Calculated properties

r²SCAN predicts that the Ga_{i}-P_{N} complex in wurtzite GaN (charge state +3, Cs symmetry) has an average distance between the defect P atom and 4 neighboring Ga atoms of 2.260 Å and a net spin magnetic moment of 0 Bohr magnetons.